First-principles data

r2SCAN+U predicts that Cs2KCoF6 in Fm-3m (no spin) has an enthalpy of formation of -2.77 eV atom⁻¹.
GGA-PBEsol predicts that ZrRuAs in P-62m has an enthalpy of formation of -0.92 eV atom⁻¹.